Simulation summary

PBEsol, harmonic predicts that cubic Ca₂H₆Re (Fm3̄m, #225) (element: H) has a softest optical mode frequency at q = 0 in GGA-PBEsol (negative if unstable) of 162 cm⁻¹, a GGA-PBEsol frequency of the top Gamma-point phonon excluding the LO shift of 1834 cm⁻¹, a PBEsol frequency of the softest cell-doubling mode (negative values denote imaginary modes) of 73 cm⁻¹, a largest imaginary phonon frequency from PBEsol (shown as negative, 0 if none) of 0 cm⁻¹, an ω_max (PBEsol phonons) of 1834 cm⁻¹ and an average phonon wavenumber in GGA-PBEsol of 675 cm⁻¹. r²SCAN gives tetragonal Ba₂O₆ThZr (P4/mbm, #127) a magnetic moment of 0.0 μB per atom.